Calculations on amorphous GeO2 on Si3Ge with dielectric-dependent PBE0 (remark: a learned potential made the glass; this method failed its lab check) yield a computed Eg,ins of 6.645 eV.

With r2SCAN+rVV10, we obtain for I4/mmm Cs2HgO2(110) on Pmc21 ScAlN2(100) [wurtzite (11-20)] a work of separation (WoS) of 1.28 J/m², a closest atomic contact across the interface of 1.88 Å and an interfacial dipole energy of -3.49 eV.

Calculations on P21/c Bi2O3(010) on P2/c YTaO4(001) with r2SCAN+rVV10 yield a work of separation (WoS) of 0.87 J/m², a closest atomic contact across the interface of 2.04 Å and an interfacial dipole energy of -1.56 eV.

With r2SCAN+rVV10 with HSE06 band edges, we obtain for a film of HfS2 (0001) [P-3m1] on SrTa2O6 (101) [Pnma] a valence-band offset (HfS2 minus SrTa2O6) of 1.52 eV and a conduction-band offset (HfS2 minus SrTa2O6) of -1.44 eV.

With HSE06 + SOC, we obtain for an InP/In0.875Ga0.125As0.1875P0.8125 heterostructure grown on InP(001) a conduction-band offset (In0.875Ga0.125As0.1875P0.8125 minus InP) of -0.081 eV, a valence-band offset (InP minus In0.875Ga0.125As0.1875P0.8125) of -0.118 eV, a computed Eg(InP) of 1.384 eV and a computed Eg(In0.875Ga0.125As0.1875P0.8125) of 1.185 eV.

Calculations on a film of BeSiN2 (120) [Pna21] on InS (010) [Pnnm] with r2SCAN+rVV10 with HSE06 band edges yield a valence-band offset (BeSiN2 minus InS) of -1.77 eV and a conduction-band offset (BeSiN2 minus InS) of 2.85 eV.

Calculations on a La2Ni3 contact to Ge (001) with r2SCAN with HSE06 band edges (remark: this method failed its lab check) yield a Schottky barrier Φn of 0.43 eV and a Schottky barrier Φp of 0.22 eV.

Calculations on a film of SrTiN2 (001) [P4/nmm] on BP (100) [F-43m] with r2SCAN+rVV10 with HSE06 band edges yield a valence-band offset (SrTiN2 minus BP) of -0.87 eV and a conduction-band offset (SrTiN2 minus BP) of -0.90 eV.

Calculations on NiAs2 on AlGaN2(000-1) with r2SCAN with HSE06 band edges (remark: this method failed its lab check) yield a Schottky barrier Φn of 2.05 eV and a Schottky barrier Φp of 2.14 eV.

Calculations on Au(001) on La2O3(0001) (A-type sesquioxide structure) with r2SCAN+rVV10 with HSE06 band edges yield a Schottky barrier Φn of 3.13 eV.

With r2SCAN with HSE06 band edges, we obtain for HfSiO4 covered by Sc3Ti (remark: a learned potential made the glass; doubtful) a Schottky barrier Φp of 4.903 eV.

Calculations on Ni (001) on BaO-ended cubic perovskite-structured BaZrO3 (001) with r2SCAN+rVV10 yield a film–substrate separation of 2.36 Å.

Calculations on crystalline TiZrN2 on amorphous Al2O3 with 7 O/nm² between them with r2SCAN with HSE06 band edges (remark: a learned potential made the glass; doubtful) yield a Schottky barrier Φp of 2.994 eV.

With r2SCAN+rVV10, we obtain for ScBO3 (10-14) [R-3c] on HfGeO4 (001) [I41/a] a work of separation (WoS) of 0.98 J/m², a closest atomic contact across the interface of 1.91 Å and an interfacial dipole energy of -0.13 eV.

With r²SCAN, we obtain for NiGe on F-terminated diamond(001) an interfacial energy of -2.61 J/m².

With r2SCAN with hybrid band edges, we obtain for the 4H-SiC–Ga0.6Ti0.4O1.7 interface (remark: a learned potential made the glass; this method failed a lab check: barrier for electrons) an electron injection barrier of -0.153 eV.

With r2SCAN+rVV10, we obtain for P6222 TaGe2(10-10) on Amm2 BaTiO3(010) (remark: this method failed a lab check: work of separation) a work of separation (WoS) of 1.91 J/m².

With dielectric-dependent PBE0, we obtain for the Ge7Sn–Al0.5Ti0.5O1.07N0.46 interface (remark: a learned potential made the glass; this method failed its lab check) a computed Eg,ins of 4.098 eV.

With r2SCAN+rVV10 with HSE06 band edges, we obtain for a film of CdSe (110) [F-43m] on CaB2O4 (001) [Pbcn] a valence-band offset (CdSe minus CaB2O4) of 1.86 eV and a conduction-band offset (CdSe minus CaB2O4) of -3.97 eV.

Calculations on HfSiO4 covered by crystalline Ni3Ti, with 7 O/nm² at the interface with r2SCAN with HSE06 band edges (remark: a learned potential made the glass; doubtful) yield a Schottky barrier Φp of 3.87 eV.

With r2SCAN+rVV10 with HSE06 band edges, we obtain for a film of BaSb2O6 (11-20) [P-31m] on LiAlSi (100) [F-43m] a valence-band offset (BaSb2O6 minus LiAlSi) of -4.04 eV and a conduction-band offset (BaSb2O6 minus LiAlSi) of 0.36 eV.

With r²SCAN, we obtain for largely disordered CuTi on amorphous HfO2 with 4.5 O/nm² between them (remark: a learned potential made the glass; this method failed its lab check) a WF_eff of 3.874 eV.

Calculations on Ni2Si (001) [Pnma] on BaSnF6 (01-12) [R-3] with r2SCAN+rVV10 (remark: this method failed a lab check: work of separation) yield a work of separation (WoS) of 0.59 J/m².

With a dielectric-dependent hybrid + SOC, we obtain for a PbTiO3/K0.5Ag0.5Ta0.5Nb0.5O3 heterostructure grown on SrTiO3(001) (remark: this method failed a lab check: barrier for electrons) a conduction-band offset (K0.5Ag0.5Ta0.5Nb0.5O3 minus PbTiO3) of -0.130 eV.

Calculations on Zr (0001) on FeB-structured TiSi (001) with r2SCAN+rVV10 (remark: this method failed its lab check) yield an interfacial cleavage energy of 3.44 J/m², a metal–substrate work of adhesion Wa (not exceeding 2σ_metal) of 3.44 J/m² and a contact angle of 40 °.

Calculations on ZrO2 covered by crystalline Al3Ta, with 7 O/nm² at the interface with r²SCAN (remark: a learned potential made the glass) yield a separated-electrode WF of 4.390 eV and an unrelaxed Wad of 2.651 J/m².

Calculations on C (100) [Fd-3m] on HfO2 (001) [P42/nmc] with r2SCAN+rVV10 yield a work of separation (WoS) of 3.06 J/m², a closest atomic contact across the interface of 1.43 Å and an interfacial dipole energy of 1.03 eV.

Calculations on a CdxMg1−xTe (x = 0.8125)/MgTe heterostructure grown on CdTe(001) with HSE06 + SOC yield a conduction-band offset (MgTe minus Cd0.8125Mg0.1875Te) of 0.834 eV, a valence-band offset (Cd0.8125Mg0.1875Te minus MgTe) of 0.545 eV, a computed Eg(Cd0.8125Mg0.1875Te) of 1.555 eV and a computed Eg(MgTe) of 2.935 eV.

Calculations on Cu(001) on YPO4(100) (zircon structure) with r2SCAN+rVV10 (remark: this method failed a lab check: a work of adhesion's change between two substrates) yield an interfacial cleavage energy of 0.80 J/m², a metal–substrate work of adhesion Wa (not exceeding 2σ_metal) of 0.80 J/m² and a contact angle of 127 °.

With r2SCAN with HSE06 band edges, we obtain for a FeAl contact to ZnO (10-10) (remark: this method failed its lab check) a Schottky barrier Φn of -0.43 eV and a Schottky barrier Φp of 2.93 eV.

With r²SCAN, we obtain for Lu5Si3 on Si(001), with segregated As an interfacial energy of 0.70 J/m².

Calculations on a Tb contact to 4H-SiC (000-1) with r2SCAN with HSE06 band edges (remark: this method failed its lab check; 4f levels left out) yield a Schottky barrier Φn of 2.20 eV and a Schottky barrier Φp of 0.94 eV. In the lab, Tb on SiC (3C) shows a Schottky barrier for electrons of 0.35 eV (n-type, as-deposited contact).